Simulation summary

When Hf(NO3)4 adsorbed on a full inhibitor layer of butanethiol (bound by BuSH → C4H9S* + ½ H2; 5.7 per nm²), less one molecule per cell, on bare Ru(0001) surface (1.57 nm² supercell, gas pressure 10 Pa) is calculated with transition-state theory on r²SCAN+rVV10 (remark: not checked against measurements; the adsorbed precursor is ionized, so this holds only at about one per cell; with estimated vibrations), the log10(θ) at adsorption-desorption equilibrium for the intact molecule, 250 °C, reactions ignored is -4.7.